Simulation summary

(11-23)-oriented Mg2Ni3P surface (space group R-3m), no spin
functional: r²SCAN
workfunction: 4.09 eV